DFT results

Within r2SCAN+rVV10, triclinic NaCu2HfCl8 (#2) is found to have an electron band mass of 16.00 m₀.
Within r2SCAN+rVV10, triclinic C9H10O4 (#1) is found to have a first-order pressure coefficient of the electronic gap of -135 meV/GPa, a calculated band gap volume deformation potential of 2.04 eV, a calculated volume deformation potential of the minimum direct band gap of 1.08 eV and a bulk modulus of 15.1 GPa.